Calculated properties

BeO (beryllium oxide) [P63mc], wurtzite-type, stretched along [2-1-10] with transverse and shear stresses relaxed to zero by r²SCAN (remark: past the first instability in r2SCAN) => ε_trans along [0001] at ε_axial = +22.5% -3.6 %, ε_trans along [0001] at ε_axial = +25% -4.0 %, ε_trans along [0001] at ε_axial = +27.5% -4.3 %, ε_trans along [0001] at ε_axial = +30% -4.7 %, ε_trans along [0001] at ε_axial = +32.5% -5.1 %
RuSi (ruthenium monosilicide) [Pm-3m], stretched along [111] with all other stress components relaxed to a constant 2 GPa hydrostatic tension, stress and strain in excess of their hydrostatic values by r²SCAN (remark: past the first instability in r2SCAN) => lateral strain normal to both the tensile axis and [1-10] at 22.5% elongation -5.6 %, lateral strain normal to both the tensile axis and [1-10] at 25% elongation -6.2 %, lateral strain normal to both the tensile axis and [1-10] at 27.5% elongation -6.7 %, lateral strain normal to both the tensile axis and [1-10] at 30% elongation -7.2 %, lateral strain normal to both the tensile axis and [1-10] at 32.5% elongation -7.7 %
IrAl3 intermetallic [P63/mmc], Na3As prototype, [0001] tensile loading, all other stresses zero by r²SCAN => ε_trans along [2-1-10] at ε_axial = +1% -0.1 %, ε_trans along [2-1-10] at ε_axial = +2.5% -0.2 %, ε_trans along [2-1-10] at ε_axial = +5% -0.5 %, ε_trans along [2-1-10] at ε_axial = +7.5% -0.7 %, ε_trans along [2-1-10] at ε_axial = +10% -0.9 %, ε_trans along [2-1-10] at ε_axial = +12.5% -1.1 %
WC (tungsten carbide) [P-6m2], isostructural with WC, tensile axis [0001], superposed isotropic tensile stress held at 2 GPa, remaining stresses relaxed, stress and strain with respect to the hydrostatically expanded crystal by r²SCAN (remark: past the first instability in r2SCAN) => lateral strain normal to both the tensile axis and [2-1-10] at 27.5% elongation -3.8 %, lateral strain normal to both the tensile axis and [2-1-10] at 30% elongation -4.2 %, lateral strain normal to both the tensile axis and [2-1-10] at 32.5% elongation -4.6 %, lateral strain normal to both the tensile axis and [2-1-10] at 35% elongation -5.0 %
Ru (ruthenium) [P63/mmc], ordered alloy with nickel at a site fraction x = 1/16 on the ruthenium sublattice, neutral Ru15Ni supercell, space group P-6m2, uniaxial tension along [0001], all other stress components relaxed by r²SCAN (remark: run without spin, though a magnetic state lies lower at the highest stress) => ε_trans along [2-1-10] at ε_axial = +1% -0.2 %, ε_trans along [2-1-10] at ε_axial = +2.5% -0.6 %, ε_trans along [2-1-10] at ε_axial = +5% -1.0 %, ε_trans along [2-1-10] at ε_axial = +7.5% -1.4 %, ε_trans along [2-1-10] at ε_axial = +8.8% -1.6 %, ε_trans along [2-1-10] at ε_axial = +10% -1.9 %
TaC (tantalum carbide) [Fm-3m], under [110] uniaxial tensile stress by r²SCAN (remark: past the first instability in r2SCAN) => lateral strain normal to both the tensile axis and [001] at 40% elongation -8.5 %, lateral strain normal to both the tensile axis and [001] at 42.5% elongation -8.8 %, lateral strain normal to both the tensile axis and [001] at 45% elongation -9.2 %
GaAs [F-43m], ordered alloy with Sb on 1 of 8 As sites, neutral Ga8As7Sb cell of symmetry F-43m, in tension along [111], other stresses relaxed by r²SCAN => ε_trans along [1-10] at ε_axial = +15% -1.4 %, ε_trans along [1-10] at ε_axial = +16.2% -1.4 %, ε_trans along [1-10] at ε_axial = +17.5% -1.4 %
ZrC [Fm-3m], in tension along [100], other stresses relaxed by r²SCAN (remark: past the first instability in r2SCAN) => lateral strain normal to both the tensile axis and [010] at 10% elongation -1.5 %, lateral strain normal to both the tensile axis and [010] at 12.5% elongation -1.8 %, lateral strain normal to both the tensile axis and [010] at 15% elongation -2.0 %, lateral strain normal to both the tensile axis and [010] at 17.5% elongation -2.3 %, lateral strain normal to both the tensile axis and [010] at 20% elongation -2.4 %, lateral strain normal to both the tensile axis and [010] at 22.5% elongation -2.6 %
HfSi2 (hafnium disilicide) [Cmcm], C49 phase (c < a < b setting), uniaxial tension along [001], lateral stresses relaxed by r²SCAN (remark: past the first instability in r2SCAN) => ε_trans along [100] at ε_axial = +26.2% -6.3 %
TaAl3 (tantalum trialuminide) [I4/mmm], TiAl3-type (D022) structure, pulled in tension along [001] under a constant hydrostatic pressure of 4 GPa, other stresses allowed to relax, with stress and strain zeroed at the pressurized state by r²SCAN (remark: past the first instability in r2SCAN) => lateral strain normal to both the tensile axis and [100] at 17.5% elongation -1.7 %, lateral strain normal to both the tensile axis and [100] at 20% elongation -1.8 %, lateral strain normal to both the tensile axis and [100] at 22.5% elongation -2.0 %, lateral strain normal to both the tensile axis and [100] at 25% elongation -2.1 %, lateral strain normal to both the tensile axis and [100] at 27.5% elongation -2.2 %, lateral strain normal to both the tensile axis and [100] at 30% elongation -2.3 %
TiB2 (titanium diboride) [P6/mmm], AlB2 prototype, [0001] tensile loading, all other stresses zero by r²SCAN => ε_trans along [2-1-10] at ε_axial = +1% -0.1 %, ε_trans along [2-1-10] at ε_axial = +2.5% -0.3 %, ε_trans along [2-1-10] at ε_axial = +5% -0.6 %, ε_trans along [2-1-10] at ε_axial = +7.5% -0.8 %, ε_trans along [2-1-10] at ε_axial = +10% -1.0 %, ε_trans along [2-1-10] at ε_axial = +12.5% -1.2 %